| Compound | Symmetry | Case | Functional | Remark | Result |
|---|---|---|---|---|---|
| CdMnSeTe | R3m | -1% uniaxial strain along [0001] | SCAN | not the ground state | largest spin moment on one atom 4.438 μB |
| HfSSe | - | sheet | GGA-PBE | - | formation energy -1.5 eV per atom |